DFT results

The B_Si-Al_Si complex in 3C-SiC (most stable geometry for each charge state) was studied in DD-r2SCAN (remark: not checked against measurements), where its relaxation volume of the defect with charge 0 equals -1.1 Å^3, its min. slope of formation energy vs. (001) biaxial tensile strain across orientational variants of the defect, charge 0 equals 1 meV/%, its largest (most positive or least negative) strain derivative of the formation energy among defect orientations, (001) biaxial tension, q = 0 equals 63 meV/%, its strain sensitivity of the defect formation energy under [110] uniaxial tensile stress, signed minimum over orientations (q = 0) equals -7 meV/% and its rate of change of the formation energy with uniaxial-stress tensile strain along [110], q = 0, highest value over orientations equals 58 meV/%.

Within r2SCAN+rVV10, antipolar orthorhombic (Pbca) Hf0.5Zr0.5O2 with S on 1.56% of the anion sites (fully relaxed Hf16Zr16O63S supercell, one special quasi-random structure) (remark: not checked against measurements) is found to have a calculated bandgap energy (counting any defect levels) of 3.7 eV.

Within ωB97M-V//PBE0-D3(BJ), the gas-phase reaction Hf(OMe)4(NH2Me) → Hf(OMe)4 + MeNH2 (remark: not checked against measurements) is found to have a Gibbs free energy of reaction at 500 K and 1 bar of -4 kJ mol⁻¹ and a Gibbs free energy of reaction at 700 K and 1 bar of -34 kJ mol⁻¹.

Within r2SCAN with a full core hole, an O atom (neighbours Ga at 1.82 Å (which has 4 O), Zn at 2.08 Å (4 O), Zn at 2.09 Å (4 O), In at 2.26 Å (4 O); 2.1 Å from the defect) at an O vacancy (charge 0; the missing O was bonded to 1 In and 2 Ga; nearest metals In at 1.6 Å, Ga at 1.7 Å, Ga at 2.2 Å, Zn at 3.4 Å and Zn at 3.5 Å) in In-Ga-Zn oxide (amorphous, 2:1:1 metal atomic ratio) (remark: such values missed their lab check; a learned potential made the glass) is found to have a shift in the O K-edge absorption threshold with respect to the same atom without the defect of -0.42 eV and a shift in the center of gravity of the O K-edge absorption relative to the same atom without the defect of -0.05 eV.

Within r2SCAN, a Zn atom (bonded to 5 O; to 4 O without the defect; 3.99 Å from the defect) at interstitial H (charge -1; as a hydroxyl; nearest metals Zn at 2.3 Å, Zn at 2.4 Å, Zn at 2.6 Å, Ga at 2.6 Å and Zn at 2.6 Å) in a-Ga-Zn-O (cation ratio Ga:Zn = 1:5) (remark: not checked against measurements; a learned potential made the glass; metals trap two of the electrons, and in HSE06 such forms are almost never as stable as charge +1; includes a lasting rearrangement of the glass; without the cell's charged background, about 0.2 eV higher per unit of positive charge; with the core hole its sign may differ) is found to have an initial-state ΔBE(Zn 1s) vs. the Zn mean in the defect-free film of -0.34 eV and a Zn 1s BE shift (initial state only, same atom, defective minus pristine) of 0.21 eV.

Within DD-PBE0 on HSE06 geometries, the point defect Hg_Sn in rutile SnO2 (P4_2/mnm) (charge 0, spin 1, about D2h symmetry, nucleus: O with 2 Sn at 2.04 Å and 1 Hg at 2.13 Å, 2.13 Å from the atom with the most spin, mean of 2 alike) is found to have a ¹⁷O A_iso of -36.3 MHz, a ¹⁷O anisotropic hfi parameter (A∥ − a)/2 of -17.6 MHz, a nuclear quadrupole coupling constant of ¹⁷O of 8.50 MHz and a ∫(ρ↑ − ρ↓) dV over the atom's Voronoi cell of 0.206 electrons.

Mg on Ga's site next to a vacancy of Ga in wurtzite GaN (P63mc) (net spin 2 μB at charge +2 and 1 μB at charge +1) was studied in HISS (remark: the same atoms are lower as another defect; such values missed their lab check), where its Franck–Condon energy EFC in final charge state +2, from the ground-state geometry of initial charge state +1 equals 0.76 eV, its mean number of phonons emitted (Huang–Rhys factor) on relaxing in charge state +2 from the charge +1 geometry equals 19, its ħΩ (charge +2, +2/+1 configuration coordinate) equals 36 meV, its Franck–Condon energy EFC in final charge state +1, from the ground-state geometry of initial charge state +2 equals 0.77 eV, its mean number of phonons emitted (Huang–Rhys factor) on relaxing in charge state +1 from the charge +2 geometry equals 19 and its ħΩ (charge +1, +2/+1 configuration coordinate) equals 37 meV.

An O atom (bonded to 1 In, 1 Ga and 2 Zn; 3.40 Å from the defect) at interstitial H (charge -1; as a hydroxyl; nearest metals Zn at 2.5 Å, Zn at 2.6 Å, Ga at 2.7 Å, In at 2.9 Å and Zn at 3.0 Å) in amorphous In-Ga-Zn oxide (In:Ga:Zn = 1:1:2) was studied in HSE06 on r2SCAN geometries (remark: such values missed their lab check; a learned potential made the glass; metals trap two of the electrons, and in HSE06 such forms are almost never as stable as charge +1; includes a lasting rearrangement of the glass), where its ¹⁷O quadrupole coupling C_Q (eQV_zz/h) equals 2.05 MHz.